Calculated properties

r²SCAN+D4 run on LiLuC2O6 in R-3 finished: εs = 10
GGA-PBEsol run on sodium silver gold fluoride Na3Ag2AuF6 in #12, (001) in-plane biaxial strain of -0.8% finished: εs = 6
GGA-PBEsol run on HfSi2GeO8 in Cmmm finished: εs = 18
r²SCAN+D3(BJ)-ATM run on Rb2LaScS4 in P2/m finished: εs = 15
GGA-PBEsol run on Cd2Zn2S3Se in Pmm2 (remark: doubtful) finished: εs = 10
r²SCAN run on Sr3AlPO3 in #194 finished: εs = 32
r²SCAN run on Fr2RbH3 in I4/mmm finished: εs = 10
r²SCAN run on cadmium mercury zinc sulfide CdHgZn2S4 in #8, uniaxial strain ε = +1.5% along [010] finished: εs = 11